First-principles data

Compound, Symmetry, System, Theory, DOS near E_F (about ±0.2 eV) [states/eV per atom], Total energy per atom referenced to zero strain [meV atom⁻¹], Stress along the uniaxial loading direction (positive for tension) [GPa]
WHfSe2Te2, P-6m2, -1% uniaxial strain parallel to [11-20], PBE+D3(BJ), 0.562, 0.407, -0.599